Computed values

Q: What does DFT-r2SCAN give for Ti2Ge (space group P-62m, No. 189)?
A: The permittivity at 633 nm (ε1) is -4.7 and the permittivity at 633 nm (ε2) is 16.

Q: What does DFT-r2SCAN give for Y2Pd4ZnGa3 (space group P-4m2, No. 115)?
A: The permittivity at 633 nm (ε1) is -10 and the permittivity at 633 nm (ε2) is 10.

Q: What does r2SCAN+rVV10 give for TlCa3I8 (space group R-3m, No. 166)?
A: The permittivity at 633 nm (ε1) is 3.0 and the permittivity at 633 nm (ε2) is 1.7.

Task: estimate the DFT-r2SCAN result for Sr3Au3Zn8 (space group Immm, No. 71).
Answer: permittivity at 633 nm (ε1) -12 and permittivity at 633 nm (ε2) 15

Task: estimate the DFT-r2SCAN result for Ba2PdO4 (space group I4/mmm, No. 139).
Answer: permittivity at 633 nm (ε1) 1.5 and permittivity at 633 nm (ε2) 4.2

Task: estimate the DFT-r2SCAN result for Mg2Pd4In3 (space group P-3m1).
Answer: permittivity at 633 nm (ε1) -2.8 and permittivity at 633 nm (ε2) 5.2

Task: estimate the DFT-r2SCAN result for Ti2Cu4Zn3 (space group P-3m1, No. 164).
Answer: permittivity at 633 nm (ε1) 0.63 and permittivity at 633 nm (ε2) 14

Task: estimate the DFT-r2SCAN result for Mg (space group I4/mmm).
Answer: permittivity at 633 nm (ε1) -30 and permittivity at 633 nm (ε2) 7.4

Task: estimate the DFT-r2SCAN result for LaNi3Zn2 (space group P6/mmm, No. 191).
Answer: permittivity at 633 nm (ε1) -6.8 and permittivity at 633 nm (ε2) 15

Q: What does DFT-r2SCAN give for ZrAuIn2 (space group P4/mmm, No. 123)?
A: The permittivity at 633 nm (ε1) is 11 and the permittivity at 633 nm (ε2) is 24.

Q: What does DFT-r2SCAN give for WMnIr2 (space group I4/mmm)?
A: The permittivity at 633 nm (ε1) is 12 and the permittivity at 633 nm (ε2) is 32.

Q: What does DFT-r2SCAN give for Ca2PtAg (space group P21/m)?
A: The permittivity at 633 nm (ε1) is -3.6 and the permittivity at 633 nm (ε2) is 16.

Task: estimate the DFT-r2SCAN result for RhPd2Zn3Ga3 (space group P-62m).
Answer: permittivity at 633 nm (ε1) -4.2 and permittivity at 633 nm (ε2) 16

Task: estimate the DFT-r2SCAN result for Ni6AlSi (space group P4/mmm, No. 123).
Answer: permittivity at 633 nm (ε1) -9.6 and permittivity at 633 nm (ε2) 20

Task: estimate the DFT-r2SCAN result for BaZn3Al2 (space group Cmcm, No. 63).
Answer: permittivity at 633 nm (ε1) -7.8 and permittivity at 633 nm (ε2) 34

Task: estimate the DFT-r2SCAN result for Ti3Ir2Au (space group P4/mmm, No. 123).
Answer: permittivity at 633 nm (ε1) 6.6 and permittivity at 633 nm (ε2) 21

Q: What does DFT-r2SCAN give for La2NiPt (space group Amm2, No. 38)?
A: The permittivity at 633 nm (ε1) is -2.7 and the permittivity at 633 nm (ε2) is 19.

Task: estimate the DFT-r2SCAN result for Sc2ZrRu (space group Imm2, No. 44).
Answer: permittivity at 633 nm (ε1) 2.5 and permittivity at 633 nm (ε2) 20

Task: estimate the DFT-r2SCAN result for Mg3Ni2Si3 (space group Cmcm, No. 63).
Answer: permittivity at 633 nm (ε1) -3.8 and permittivity at 633 nm (ε2) 18

Q: What does DFT-r2SCAN give for CaSc2Pd3 (space group P4/mmm, No. 123)?
A: The permittivity at 633 nm (ε1) is -5.2 and the permittivity at 633 nm (ε2) is 6.2.

Q: What does r2SCAN+rVV10 give for Y6Se3S2 (space group R-3m, No. 166)?
A: The permittivity at 633 nm (ε1) is -6.6 and the permittivity at 633 nm (ε2) is 5.7.

Q: What does DFT-r2SCAN give for Ti4SiC2Sb (space group P-6m2, No. 187)?
A: The permittivity at 633 nm (ε1) is 2.9 and the permittivity at 633 nm (ε2) is 17.

Q: What does DFT-r2SCAN give for Ca2Rh4PdSb3 (space group P-4m2, No. 115)?
A: The permittivity at 633 nm (ε1) is -4.2 and the permittivity at 633 nm (ε2) is 15.

Q: What does DFT-r2SCAN give for MnFe4 (space group I4/m, No. 87)?
A: The permittivity at 633 nm (ε1) is -0.95 and the permittivity at 633 nm (ε2) is 16.

Q: What does DFT-r2SCAN give for CuAu5Zn8 (space group I-4, No. 82)?
A: The permittivity at 633 nm (ε1) is -22 and the permittivity at 633 nm (ε2) is 20.

Q: What does DFT-r2SCAN give for AuSn5 (space group Cmmm)?
A: The permittivity at 633 nm (ε1) is -33 and the permittivity at 633 nm (ε2) is 25.

Q: What does DFT-r2SCAN give for Ti5Ru3 (space group P4/mmm, No. 123)?
A: The permittivity at 633 nm (ε1) is 16 and the permittivity at 633 nm (ε2) is 34.

Q: What does DFT-r2SCAN give for La3Ag2Au (space group P4/mmm, No. 123)?
A: The permittivity at 633 nm (ε1) is -2.4 and the permittivity at 633 nm (ε2) is 14.

Q: What does r2SCAN+rVV10 give for Pd2AuTe4 (space group C2/m)?
A: The permittivity at 633 nm (ε1) is -14 and the permittivity at 633 nm (ε2) is 16.

Task: estimate the DFT-r2SCAN result for Sr3Mg2Zn4 (space group C2/m, No. 12).
Answer: permittivity at 633 nm (ε1) -12 and permittivity at 633 nm (ε2) 13

Q: What does DFT-r2SCAN give for YScMg4Zn2 (space group P-4m2)?
A: The permittivity at 633 nm (ε1) is -1.6 and the permittivity at 633 nm (ε2) is 19.

Q: What does DFT-r2SCAN give for NaYbP2S6 (space group P-1)?
A: The permittivity at 633 nm (ε1) is 5.2 and the permittivity at 633 nm (ε2) is 0.34.